Calculated properties

gaseous TiCl3(OH), name: trichloro(hydroxo)titanium; B2GP-PLYP-D3(BJ)//ωB97X-D3(BJ) (remark: not checked against measurements); VIE: 11.43 eV; adiabatic ionization energy (AIE): 10.92 eV; electron affinity at the fixed neutral geometry: 1.55 eV; adiabatic electron affinity (EA_a): 2.20 eV; VDE of the anion: 2.72 eV
SiMe(NMe2)3 adsorbed on hydroxylated α-Al2O3(0001), with 15.3 bridging OH per nm², coverage 0.73 per nm², intact; r2SCAN+rVV10; E_def,surf: 0.03 eV; energy cost of distorting the adsorbate from its free geometry to its adsorbed geometry: 0.27 eV; interaction energy between the deformed adsorbate and the deformed surface: -1.12 eV; dispersion component of the adsorption energy from the nonlocal correlation functional: -0.61 eV
clean Ru(0001), reaction Ru(C6H6)(chd) → C12H13Ru* + H* (by C-H scission; Ru(C6H6)(chd) = (benzene)(1,3-cyclohexadiene)ruthenium) at a full inhibitor layer of butanethiol (bound by BuSH → C4H9S* + ½ H2; 5.7 per nm²), less one molecule per cell,, 1.57 nm² cell, gas at 10 Pa; transition-state theory on rev-vdW-DF2//r2SCAN+rVV10 (remark: not checked against measurements; an unconfirmed saddle; with estimated vibrations); Arrhenius activation energy of the reaction from the adsorbed state at 250 °C: 1.44 eV; log10 k_fwd (k_fwd in s⁻¹, adsorbed reactant) at 250 °C: -1.1; log10 k_r (reverse reaction, k_r in s⁻¹) at 250 °C: 5.9; log10 of the reaction probability per impingement at T = 250 °C: -14.8
second transition state in the aqueous cleavage of the Zr-O bond of Zr(OH)3-OZr(OH)3 (a cluster model of ZrO2) by HO2⁻ (keeping its O-O bond), 3 further explicit waters, etchant at 1 mol/L, a path on which the metal first binds the new group; at this point: H transfer; ωB97M-V/SMD//B3LYP-D4; WBI of the Zr–O bond to the leaving group: 0.74; IAO net charge q(Zr) of the central atom: 1.68 e; IAO partial charge of the leaving oxygen atom: -0.86 e
adsorbed AsH3 on bare Mo(110), coverage 0.89 per nm², intact; RPBE (remark: at best metastable, as a reacted form is lower in r2SCAN+rVV10); length of the shortest adsorbate-to-surface As-Mo bond: 2.64 angstrom
4H-SiC, Si-on-C antisite (Si_C), in its lowest form at each charge; DFT-HSE06 (remark: not checked against measurements); lowest eigenvalue of the elastic dipole tensor in charge state +1, with the Fermi level at the VBM (positive for lattice expansion): 16.3 eV; middle principal elastic dipole moment at charge +1, Fermi level at VBM (sign convention: positive expands the crystal): 21.9 eV; highest elastic dipole principal value for the defect with charge +1, Fermi level at the top of the valence band (expansion positive): 24.8 eV
InGaZnO4 in the amorphous phase, O atom (neighbours Zn at 1.98 Å (which has 4 O), In at 2.08 Å (5 O), In at 2.13 Å (4 O), Ga at 2.32 Å (4 O); 2.23 Å from the defect) at an O vacancy (charge 0; the missing O was bonded to 1 In, 2 Ga and 1 Zn; nearest metals Ga at 1.5 Å, Ga at 1.7 Å, Zn at 2.2 Å, In at 2.4 Å and Ga at 3.5 Å), 1 eV broadening, energy scale calibrated to ZnO's measured peak; LAK with a full core hole on r2SCAN geometries (remark: such values missed their lab check; a learned potential made the glass); O K-edge absorption threshold (taken at a cross-section of 0.25 Mb): 531.15 eV; centroid energy of the O K-edge absorption spectrum between 528 and 548 eV: 538.15 eV; E_peak (O K-edge XAS, peak 1 of 5): 533.0 eV; O K-edge absorption peak energy (2nd of 5 peaks): 535.7 eV; O K-edge XAS peak energy E_peak (3rd of 5): 537.2 eV; photon energy of the 4th of 5 absorption maxima at the oxygen K edge: 538.8 eV
rocksalt MgO, Ni interstitial (Ni_i); DFT-HSE06; Ni–O nearest-neighbour bond length for charge +3: 1.78 angstrom; Ni–O nearest-neighbour bond length for charge +2: 1.76 angstrom; Ni–O nearest-neighbour bond length for charge +1: 1.79 angstrom; Ni–O nearest-neighbour bond length for charge 0: 1.80 angstrom
InF3(01-12) facet, ligand transfer F* + BCl3 → Cl* + BFCl2, which hands Cl to a top In atom (originally bonded to 6 F), 1.17 nm² cell; HSE06-D3(BJ)//r2SCAN+rVV10 (remark: not checked against measurements); pre-reaction adsorption energy, negative for a bound state: -1.17 eV; net reaction energy including product desorption, relative to the separated reactants: -0.98 eV; ΔE from separated reactants to adsorbed products, prior to desorption: -1.27 eV; desorption energy (E_des) of the gas-phase product: 0.28 eV
Nb(110) with a terrace Cl coverage of 3.3 nm⁻², etch step *NbOCl + *Cl → NbOCl2(g) (the Nb is an adatom, and takes Cl from the terrace), 1.23 nm² cell; rev-vdW-DF2//r2SCAN+rVV10 (remark: not checked against measurements); barrier height: 0.48 eV; reverse barrier height referenced to an intermediate: 0.20 eV
gas-phase reaction MoH2(EtCp)2 → MoH(EtCp)2 + H; rev-vdW-DF2//PBE0-D3(BJ) (remark: not checked against measurements); reaction enthalpy Δ_rH at T = 298 K: 294.4 kJ mol⁻¹
amorphous gallium-zinc oxide (1:1 Ga:Zn), Ga atom (bonded to 5 O; 2.39 Å from the defect) at interstitial H (charge -1; as a hydroxyl; nearest metals Ga at 2.4 Å, Zn at 2.4 Å, Ga at 2.7 Å, Ga at 2.8 Å and Ga at 2.8 Å); LAK on r2SCAN geometries (remark: such values missed their lab check; a learned potential made the glass; metals trap two of the electrons, and in HSE06 such forms are almost never as stable as charge +1; includes a lasting rearrangement of the glass); nuclear quadrupole coupling constant C_Q of ⁷¹Ga: 20.9 MHz
aqueous Si–N bond cleavage in Si(NH2)F2-NH2 (Si3N4 cluster model) by H2O with the assistance of H3PO4, 3 further explicit waters, etchant at 1 mol/L, associative path; LC-ωPBE-D3(BJ)/SMD//B3LYP-D4 (remark: this method missed its lab check; in ωB97M-V/SMD it lies below a neighboring minimum, so is no barrier from that side); Gibbs free energy change at 25 °C from the separated reactants to transition state 4 (H-transfer step): -92.5 kJ mol⁻¹
Ta((CH3)3CN)(N(CH3)2)3 adsorbed on Si-terminated TaSi2(10-12); rev-vdW-DF2 (remark: this method missed its lab check on binding energies); G_ads (harmonic), 10 Pa, 200 °C: -0.42 eV; G_ads (harmonic), 10 Pa, 300 °C: -0.05 eV; G_ads (harmonic), 10 Pa, 400 °C: 0.31 eV
perovskite BaTiO3 with 2 Y for Ba and 1 Ba vacancy in 8 formula units, lowest arrangement found, stress-free, space group P4mm; DFT (LDA) (remark: not checked against measurements; functionals give different forms of the perovskite cell); theoretical band gap E_g: 1.90 eV
Mo3Al [Pm-3n, #223], Al-site Cu (Cu_Al); DFT-r2SCAN (remark: not checked against measurements); E_f − E_f,min for Cu sites, Mo-rich limit bounded by zero native defect formation energy: 0.00 eV; E_f − E_f,min for Cu sites, Al-rich limit bounded by zero native defect formation energy: 0.43 eV; relative formation energy of Cu (most stable site = 0) at chemical potentials midway between the two limits: 0.00 eV
a-Al2O3 on a-SiO2, Al atom (bonded to 6 O at 1.85 to 2.13 Å; 1.3 Å into the amorphous Al2O3 from the interface) in a stack; r2SCAN ΔSCF on HSE06 geometries (remark: atoms' shifts narrowly missed their lab check; one small model of the interface; the frozen core made Al's shifts 12% off in test molecules); Al 2p binding energy shift relative to the average inside the amorphous Al2O3: 0.48 eV
WSi2 [I4/mmm, #139], solute In atoms, rich limits set by the pure elements or spontaneous vacancies, ignoring other compounds; RPBE on r2SCAN geometries (remark: not checked against measurements; may not be converged with the cell's size; a lower, disordered structure isn't counted; this route is in doubt); activation energy for interstitial diffusion at equilibrium under W-rich conditions, referenced to the most stable site: 8.13 eV; activation energy for interstitial diffusion at equilibrium under Si-rich conditions, referenced to the most stable site: 7.67 eV
gaseous MnO2F⁺, quartet, rearranged, cation of: fluorodioxomanganese; ωB97X-D3(BJ); harmonic vibrational wavenumber (mode 1 of 6, in increasing order): 39 cm^-1; harmonic vibrational wavenumber (mode 2 of 6, in increasing order): 57 cm^-1; harmonic vibrational wavenumber (mode 3 of 6, in increasing order): 75 cm^-1; harmonic vibrational wavenumber (mode 4 of 6, in increasing order): 165 cm^-1; harmonic vibrational wavenumber (mode 5 of 6, in increasing order): 759 cm^-1; harmonic vibrational wavenumber (mode 6 of 6, in increasing order): 1613 cm^-1
electron-impact cracking of ScF3 gas to ScF2⁺ + F + 2e⁻; ωB97M-V//ωB97X-D3(BJ) (remark: not checked against measurements); thermochemical threshold at 0 K: 13.75 eV
baddeleyite-type HfO2, Hf-site Mg (Mg_Hf), net spin 0 μB at charge 0 and 1 μB at charge -1; DFT-HSE06 (remark: one charge is never the lowest (negative U); one vibration describes it poorly; such values missed their lab check); effective vibrational energy ħΩ of the charge 0 state along the 0/-1 configuration coordinate: 84 meV; Huang–Rhys factor in charge state -1, starting from the geometry of charge state 0: 120; effective vibrational energy ħΩ of the charge -1 state along the 0/-1 configuration coordinate: 34 meV
interstitial O in amorphous In2O3, mean over sites, Fermi level at the conduction band minimum, against ½O2; DFT-r2SCAN (remark: a learned potential made the glass; not checked against measurements, and a related check on crystals missed); ΔE_f (charge 0): 0.69 eV; ΔE_f (charge -2): -0.03 eV
Ge(100)-(2×1) with coadsorbed OH and H (one pair per dimer, all OH along one edge of the dimer row), band of the antisymmetric Hf-N stretch of N bonded to two C and Hf (mixed with the rock of CH3 bonded to N; skeletal bend at N bonded to two C and Hf; one mode per cell) at the reacting site after the step O-H* + Hf(NEtMe)4 → O-Hf(NEtMe)3* + HNEtMe, 1.3 nm² cell; r2SCAN+rVV10 (remark: the product may have lower forms); harmonic wavenumber: 516 cm^-1; vibrational wavenumber in the harmonic approximation with hydrogen exchanged for deuterium: 459 cm^-1
monoclinic ZrO2 [P21/c, #14], Zr-site Os (Os_Zr), net spin 2 μB at charge +2 and 3 μB at charge +1; HISS; total mass-weighted distortion ΔQ (+2/+1): 4.84 amu^½ Å; peak atomic displacement for the +2/+1 charge-state pair: 0.53 angstrom
gaseous Mn2(CO)10, name: dimanganese decacarbonyl; PBE0-D3(BJ)//ωB97X-D3(BJ) (remark: not checked against measurements; the double hybrid and the other functionals disagree); VIE: 8.22 eV; adiabatic ionisation energy to the rearranged cation: 7.87 eV; electron affinity at the fixed neutral geometry: 0.86 eV; adiabatic electron affinity (EA_a): 1.84 eV; VDE of the anion: 2.35 eV
monoclinic Ga2O3, O-site N (N_O), on the 4i site with 3 Ga neighbours at a mean 1.87 Å; DD-RSH-CAM; N–O nearest-neighbour bond length for charge +1: 1.51 angstrom; displacement of N from the lattice site in charge state +1: 0.60 angstrom; N–Ga nearest-neighbour bond length for charge 0: 1.89 angstrom; displacement of N from the lattice site in charge state 0: 0.03 angstrom; N–Ga nearest-neighbour bond length for charge -1: 1.81 angstrom; displacement of N from the lattice site in charge state -1: 0.06 angstrom
interstitial H near the a-SiO2/a-InGaZnO4 interface, 0.9 Å into the amorphous InGaZnO4 from interface 1, bonded to 1 O at charge +1, bonded to 2 Ga at charge -1; HISS (remark: one site in one model; shallow levels aren't counted); lowest-formation-energy charge state across the whole amorphous InGaZnO4 band gap: 1 e
Al–F scission in adsorbed Al(CH3CH(CH2)CH3)2F yielding surface-bound Al(CH3CH(CH2)CH3)2 and F fragments on Al/Co-terminated CoAl(110); harmonic transition-state theory on optB88-vdW//rev-vdW-DF2 (remark: the same calculation in rev-vdW-DF2 missed its lab check on barriers; only an estimate, as no saddle converged); log10 of the forward rate constant in s⁻¹ at 200 °C: 4.8; log10 of the forward rate constant in s⁻¹ at 300 °C: 6.3; log10 of the forward rate constant in s⁻¹ at 400 °C: 7.3; log10 k_b (s⁻¹ per site, unit coverages) at 300 °C: 10.0; base-10 logarithm of the reactive sticking coefficient at 300 °C: 0.0
a-HfO2 on a-InGaZn4O7, added N atom (bonded to 1 N at 1.51 Å, 1 Ga at 1.86 Å, 1 Zn at 1.99 Å and 1 Hf at 2.09 Å; 0.5 Å into the amorphous InGaZn4O7 from the interface) at an O vacancy with 2 N in place of 2 O beside it (charge +2; 0.8 Å into the amorphous InGaZn4O7 from the interface) in a stack; HSE06 ΔSCF (remark: atoms' shifts narrowly missed their lab check; one small model of the interface; includes a wider rearrangement of the stack; atoms move off their sites); E_B(N 1s) with respect to the VBM of a-InGaZn4O7, calibrated with a single experimental peak: 395.49 eV
clean W(110), reaction RuCpEt(CO)2 → Ru(C5H5)Et(CO)* + CO* (RuCpEt(CO)2 = dicarbonyl(cyclopentadienyl)(ethyl)ruthenium), 1.13 nm² cell; RPBE//r2SCAN+rVV10 (remark: not checked against measurements); ΔE, separated reactants → adsorbed products: -1.96 eV
O⁻ production by DEA to gas-phase POI with PI as the neutral fragment; CCSD(T)//ωB97X-D3(BJ) (remark: not checked against measurements); thermochemical threshold at 0 K: 4.84 eV
reaction Ti(N(CH3)2)2(NH2)(Cp)* → Ti(N(CH3)2)2(Cp)* + NH2* on N/Ti-terminated TiN(100); optB88-vdW//rev-vdW-DF2 (remark: this method puts whole depositions too far uphill); ΔE_rxn (species adsorbed separately): 0.02 eV